DFT results

r²SCAN ΔSCF predicts that a Ga atom (with a share of the trapped electrons; neighbours O at 1.89, 1.91, 2.04 and 2.10 Å; nearest metal Ga at 2.45 Å; 2.42 Å from the defect) at interstitial H (charge -1; as a hydroxyl; nearest metals Ga at 2.4 Å, Zn at 2.7 Å, Ga at 2.9 Å, In at 3.1 Å and In at 3.2 Å) in amorphous In-Ga-Zn-O (In:Ga:Zn = 1:3:2) (remark: not checked against measurements; a learned potential made the glass; metals trap two of the electrons, and in HSE06 such forms are almost never as stable as charge +1; includes a lasting rearrangement of the glass; without the cell's charged background, about 0.2 eV higher per unit of positive charge) has a Ga 2p core-level binding energy shift relative to the Ga average in the defect-free film of -0.34 eV. LAK ΔSCF on r²SCAN geometries predicts that a Ga atom (with a share of the trapped electrons; neighbours O at 1.86 and 1.90 Å; H at 1.99 Å; nearest metal Ga at 2.48 Å; 1.99 Å from the defect) at an O vacancy holding one H (charge -1; as H on metal; the missing O was bonded to 1 In, 1 Ga and 1 Zn; nearest metals Zn at 1.9 Å, In at 2.2 Å, Ga at 2.4 Å, Ga at 3.0 Å and Ga at 3.4 Å) in amorphous In-Ga-Zn-O (In:Ga:Zn = 2:1:1) (remark: not checked against measurements; a learned potential made the glass; metals trap two of the electrons, and in HSE06 such forms are almost never as stable as charge +1; includes a lasting rearrangement of the glass; without the cell's charged background, about 0.2 eV higher per unit of positive charge) has a Ga 2p core-level binding energy shift relative to the Ga average in the defect-free film of 0.04 eV.